Calculations on Cu at the Ag position (CuAg) (next to 12 Ag) in Ag₇Li [Fm3̄m, no. 225] (substituted fraction x = 1/28) with r2SCAN yield a substitutional energy of 0.33 eV. Calculations on a neutral Ni antisite on the Cu site (NiCu) in ZnCuNi₂ [Fm3̄m, no. 225] (supercell size: 32 atoms) with PBEsol yield a DOS within ~0.4 eV of EF of 0.593 states/eV per atom. With PBE+D3(BJ), we obtain for a neutral S antisite on the Se site (SSe) (site 1 of 2) in Pt₃Se₄S₂ [R3, no. 146] (supercell size: 36 atoms) a DOS within ~0.4 eV of EF of 0.212 states/eV per atom. With PBE, we obtain for the SnInPd(112̄0) surface [P3m1, no. 156] (t_film = 6.8 Å) an electron work function of 4.19 eV. With PET-MAD-S 1.6 (machine-learned potential), we obtain for the WVTiN₃(010) surface [Amm2, no. 38] (t_film = 8.5 Å) a surface energy per unit area of 3.10 J m-2. With GFN1-xTB (tight binding), we obtain for the neutral Li vacancy (VLi) in lithium-intercalated graphite (LiC₆) (supercell size: 42 atoms) a DOS within ~0.4 eV of EF of 0.182 states/eV per atom. With LDA, we obtain for a 2D form of vanadium diselenide [P3̄m1, no. 164] (layer number N = 1) (remark: not the ground state) a DOS within ~0.2 eV of EF of 0.844 states/eV per atom, a largest local spin magnetic moment μ_spin of 0.088 μ_B and a spin polarization near EF of -9.74 %. With r2SCAN, we obtain for the B20 manganese monosilicide(001) surface [P2₁3, no. 198] (t_film = 11.2 Å) (remark: doubtful) an electron work function of 4.43 eV.